bare β-Ga2O3 (010) surface, O atom (bonded to H and C, and to Ga of the surface; donating an H bond to O) of intact adsorbed hexafluoroacetylacetone (enol), θ = 0.73 nm⁻² by r²SCAN ΔSCF on r²SCAN+rVV10 geometries (remark: its lab check passed, but had no case like this; the surface is metastable, as it has a lower form; at best metastable, as a reacted form is lower; a bond of the surface opens) => O 1s BE (vs. E_vac of the adsorbate-free surface, one-point calibration to experiment) 539.51 eV, O 1s binding energy shift relative to the substrate peak 3.17 eV, O 1s BE shift from the substrate line (initial-state part only) 2.30 eV, final-state (screening) contribution to the O 1s binding energy shift from the substrate line 0.87 eV
an isolated pair of neutral Lu and Ta atoms, lowest electronic state found, relative to the separate atoms by scalar-relativistic LDA (remark: not checked against measurements) => pair potential V(r) at r = 0.4 Å 9839.9 eV, pair potential V(r) at r = 0.45 Å 6831.4 eV, pair potential V(r) at r = 0.5 Å 4824.2 eV, pair potential V(r) at r = 0.6 Å 2467.3 eV, pair potential V(r) at r = 0.7 Å 1314.1 eV, pair potential V(r) at r = 0.8 Å 738.1 eV
SnF4(001) surface, ligand transfer F* + BCl3 → Cl* + BFCl2, which hands Cl to a top Sn atom (originally bonded to 6 F; already with 2 Cl in place of as many F), 1.65 nm² slab cell by r²SCAN+rVV10 (remark: not checked against measurements) => E_ads before reaction (negative = bound) -0.31 eV, ΔE_rxn (separated reactants → adsorbed products, before desorption) 0.25 eV
α-MoO3, interstitial Ar atom by DD-RSH-CAM (remark: the guest may have taken a host atom's site; this charge state isn't settled) => nearest-neighbour Ar–O distance, charge state -2 2.63 Å
a-InZnO (In:Zn = 1:2), O atom (bonded to 2 In and 2 Zn; 3.83 Å from the defect) at interstitial H (charge +1; as a hydroxyl; nearest metals In at 2.5 Å, In at 2.5 Å, In at 2.6 Å, In at 2.7 Å and In at 3.5 Å) by r²SCAN (remark: such values missed their lab check; a learned potential made the glass; includes a lasting rearrangement of the glass; the sign means little, as η is near 1) => ¹⁷O QCC (C_Q) 2.89 MHz, EFG asymmetry parameter η 0.92
the reaction SiCl4* → SiCl3* + Cl* on Si-terminated Mo3Si(110) precovered with 7.4 Cl per nm², 1.35 nm² cell by rev-vdW-DF2 (remark: the layer rearranges into a higher form than its reference, and a lower one may exist) => d(Si–Cl) at the transition state for the bond being cleaved 2.46 Å, imaginary frequency of the transition state (magnitude, rigid slab) 72 1/cm, net atomic Bader charges summed over the adsorbate in the transition state -0.39 e, ZPVE correction to the forward barrier height -0.02 eV
amorphous oxide with a metal composition of In:Ga:Zn = 1:4:1, Ga atom (bonded to 4 O at 1.84 to 1.85 Å), sample 4, generated by quenching, no defect introduced by LAK on r²SCAN geometries (remark: such values missed their lab check; a learned potential made the glass) => ⁷¹Ga quadrupolar coupling constant C_Q 11.1 MHz
the reaction SiH2I2* → SiH2I* + I* on Ni-terminated δ-Ni2Si(100) (axes b < a < c) precovered with 2.9 CH2CHCH2 per nm², 1.05 nm² cell by harmonic transition-state theory on rev-vdW-DF2 (remark: this method missed its lab check on clean surfaces' barriers; the layer rearranges into a higher form than its reference, and a lower one may exist; the barrier may be too high, as the path starts above the reactants' lowest state; the saddle has no imaginary mode on a rigid slab; the barrier may be too low, as DFT didn't follow the whole path) => common logarithm of the rate constant of the back reaction in s⁻¹ per site, at 300 °C and unit coverages -1.0
Si-Si scission by OH⁻(aq) (Si model cluster: SiH2(SiH3)-SiH3), 4 added explicit waters, c(etchant) = 1 mol/L, along the associative path by LC-ωPBE-D3(BJ)/SMD//B3LYP-D4 (remark: this method missed its lab check) => G_rel of the reactant complex (RC) at 25 °C, with the infinitely separated reactants set to zero 27.2 kJ/mol, G(TS1) − G(separated reactants) for Si–O formation at 25 °C 52.0 kJ/mol, ΔG for forming the first intermediate, an adduct, from the separate reactants at 25 °C 40.9 kJ/mol, G_rel of the second TS (Si–Si bond rupture, 25 °C, zero at the isolated reactants) 69.8 kJ/mol, Gibbs free energy of the second intermediate (bond cleaved, new group on the central atom) relative to the separated reactants at 25 °C 54.0 kJ/mol, Gibbs energy ΔG of transition state 3 (hydrogen transfer step) with respect to infinitely separated reactants at 25 °C 55.3 kJ/mol
baddeleyite (ZrO2), substitutional Ni on the Zr site, spin magnetic moments of 1 and 2 μB in charge states -1 and -2, respectively by DD-r²SCAN (remark: such values missed their lab check) => spectral width of the emission at T = 0 K (e⁻ capture, initial q = -1) 0.63 eV
Al1 Rh1 (Pm-3m), Ta diffusion by exchange with a vacancy, occupying the Rh lattice site, associated with a missing Rh atom by optB86b-vdW on r²SCAN geometries (remark: the same calculation in r2SCAN missed its lab check; an upper bound) => extrinsic diffusion activation energy (fixed vacancy concentration) 3.27 eV
Sn(OH)3–OIn(OH)2(H2O) cluster model of an oxide of In, Ga, Zn or Sn (cf. IGZO, ITO) with its Sn–O bond cleaved by HF2⁻ in aqueous solution, 3 extra explicit H2O, [etchant] = 1 M, incoming ligand coordinates to the metal first by r²SCAN-D4/SMD//B3LYP-D4 (remark: this method missed its lab check; the change with temperature is unreliable; the metal has fewer neighbors than in many solids, so may react far more easily than its film; the metal may hold too few waters; ωB97M-V's barriers on metals are below measured ones; forms with a further bridge, which can be much lower, were left out) => log10 of the Eyring rate constant per bond (s⁻¹) at 80 °C and 1 M etchant 2.8
zinc-blende AlAs (F-43m), Be on Al's site next to O on As's site, charge 0, C3v symmetry, local vibrational mode: the 4th highest of 7, mostly of atoms other than the defect's O and Be, 2-fold degenerate, in a phonon gap by r²SCAN => proportion of the vibrational mode's kinetic energy carried by an Al neighbour 1.93 Å away from the O of the defect (greatest share of 3 such neighbours) 0.15, kinetic energy distribution (KED) fraction for the 2nd most contributing of 3 Al atoms located 1.93 Å from the defect O 0.15, mode kinetic energy fraction on Al at 1.93 Å from the defect O atom (3rd highest value among 3 such neighbors) 0.13, squared amplitude of the normalized mass-weighted eigenvector on a nearby Al atom (larger value of 2 such atoms) 0.05, mode kinetic energy fraction on the smaller contributor of 2 nearby Al atoms 0.04
reaction Al(CH3)2(Cp)* → Al(CH3)(Cp)* + CH3* on Al/Ru-terminated RuAl(110) by RPBE//rev-vdW-DF2 (remark: this method puts whole depositions too far uphill; an adsorbate's ring lies on the surface, and has nearly left its metal) => ΔE_rxn (species adsorbed separately) -0.14 eV
β-SiC, substitutional La on the C site, charge state +3, La relaxed off-center by r²SCAN + T-matrix (remark: not checked against measurements; the defect's scattering is probably a little low; a charged defect's resonance can depend on the cell's size) => lowest frequency of resonant phonon scattering, identified from phase shifts, sharp or broad 3.0 THz
bare β-Si3N4(10-10), Hf atom (bonded to 4 Cl, and to 2 N of the surface) of intact adsorbed HfCl4, coverage 0.76 per nm² by r²SCAN on r²SCAN+rVV10 geometries (remark: partly dissociated, with a bond stretched by over 18%; at best metastable, as a reacted form is lower) => Bader effective charge of hafnium in the ground state 2.38 e
N on O's site with added H near the interface of amorphous SiO2 on amorphous InGaZnO4, 1.3 Å into the amorphous InGaZnO4 from interface 1 by HSE06 (remark: one site in one model; the passivant doesn't stay bonded at the defect) => spin-only total magnetic moment of the supercell, charge state +6 0.00 μ_B
wurtzite-phase Zn0.67Mg0.33O (0001) layer between two grounded Ti-terminated TiC (111) contacts, film thickness 8 cation layers, ordered zigzag chains of the minor cation, B1-TiC constrained to the film's in-plane lattice, one domain by r²SCAN+rVV10 (remark: not checked against measurements) => mean bulk cation–anion polar displacement along the out-of-plane direction 0.61 Å
rutile GeO2 (P42/mnm) with Ta/(Ta+Ge) = 6.25% (2.2×10²¹ cm⁻³), periodically repeated neutral dopants, lattice constants fixed at the undoped r2SCAN values, no SOC by r²SCAN (remark: not checked against measurements; dopant states pin the Fermi level, so the carrier count is an estimate) => relative conduction band velocity at EF assuming one electron per dopant (doped over undoped, with the dopant-array band-folding correction) 0.98, unfolded conduction band (CB) weight at the Fermi level for an electron density equal to the dopant density 90 %, fraction of conduction-band weight on tantalum at the level one electron per dopant would fill to 2.0 %, fraction of the conduction band on the replaced host atom prior to doping, at the filling level for one electron per dopant 3.3 %
gas-phase silylation MoHCp(CO)3 + SiH4 → MoH(SiH3)(CO)3 + CpH by r²SCAN-D4//ωB97X-D3(BJ) (remark: not checked against measurements; a species has a lower, rearranged form; an atom bridges the metal and another atom in the product) => molar reaction enthalpy ΔrH at T = 298 K 247.3 kJ/mol
B diffusion along the (10-13)[1-210] symmetric tilt grain boundary in hcp Ru by RPBE (remark: the same calculation in r2SCAN missed its lab check) => diffusion activation energy along [1-210], including any defect formation 2.15 eV, diffusion activation energy along [30-3-2], including any defect formation 3.23 eV, activation energy in the easiest direction minus the bulk value 0.48 eV, activation energy of the triple product sδD_gb minus that of bulk diffusion (easiest direction) -1.33 eV
silicon–bromine bond cleavage by HF in aqueous media on a halogen-etched silicon surface modeled as a Si(SiH3)3–Br cluster, A-type (associative) path, +1 explicit H2O, 1 M etchant by ωB97M-V/SMD//B3LYP-D4 (remark: this method missed its lab check) => gas-phase electronic contribution to the activation free energy at 25 °C 32.9 kJ/mol, continuum solvation correction ΔΔG_solv to the free-energy barrier at 25 °C -41.6 kJ/mol, contribution of the zero-point energy change to the free energy of activation at 25 °C 1.1 kJ/mol, ΔH_therm contribution to ΔG‡(25 °C) 0.4 kJ/mol, −TΔ‡S (25 °C) 42.1 kJ/mol
a-GaZnO (Ga:Zn = 1:2), O atom (bonded to 1 Ga and 2 Zn; to 1 Ga and 3 Zn without the defect; 3.93 Å from the defect) at interstitial H (charge -1; as a hydroxyl; nearest metals Ga at 2.4 Å, Ga at 2.5 Å, Zn at 2.8 Å, Ga at 2.8 Å and Zn at 3.3 Å) by r²SCAN (remark: such values missed their lab check; a learned potential made the glass; it may ionize in a larger cell; metals trap two of the electrons, and in HSE06 such forms are almost never as stable as charge +1; includes a lasting rearrangement of the glass) => ¹⁷O QCC (C_Q) 4.53 MHz, EFG asymmetry parameter η 0.31
monoclinic HfO2 (P21/c), Ba on Hf's site next to a vacancy of O, charge -1, spin 1/2, on the O site with 3 Hf at a mean 2.08 Å, about C1 symmetry, nucleus: Hf with 7 O at 2.03 to 2.26 Å, 3.5 Å from the atom with the most spin by PBEsol on HSE06 geometries (remark: hardly checked against measurements for such a metal; the orbital term is left out, and may be large; the isotropic part lacks core polarization) => isotropic component of the ¹⁷⁷Hf hyperfine tensor 21.5 MHz, ¹⁷⁷Hf dipolar HFC A_dip (A∥ = A_iso + 2A_dip) 0.84 MHz